Calculated properties

- aqueous [La(C4H5O6)(H2O)8]²⁺, tricapped trigonal prismatic, singlet, ligand bound by 1 carboxyl O, protonated at alcohol O ×2 and carboxyl O; ligand, in any protonation state: L-tartrate: B3LYP-D4/C-PCM with 12 explicit outer waters average La–O(carboxyl) bond length 2.616 Å, mean La–O(H2O) bond length 2.675 Å, count of donated hydrogen bonds to outer-sphere water 11, number of H-bonds accepted by the solute from the outer waters 6